{"formula": "GaInAs2", "case": "In recoil, ZB with CuAu ordering, 4 As nearest neighbours, 144-atom cell, 0 K, PKA direction ~3° off [100], 56° off the nearest-neighbour bond, straight-line miss distance 1.9 Å at the As atom 4.5 Å ahead, single run at 18.8 eV", "xc": "r²SCAN molecular dynamics", "potential energy increase ΔU with respect to the ideal lattice after 835.47 fs [eV]": 9.30}